* SiC, Fe migration by the interstitial mechanism, 4H, charge 0, unpaired electrons: 2: HSE06 (remark: this method missed its lab check) migration energy within the (0 0 1) plane 2.01 eV
* hexagonal BN (space group #194), lanthanum hopping between interstitial positions, +3 charge state: HSE06 migration barrier within the (0 0 1) plane 0.17 eV
* monoclinic HfO2 (space group #14), copper hopping between interstitial positions, +2 charge state, unpaired electrons: 1: r2SCAN 3D migration barrier 3.16 eV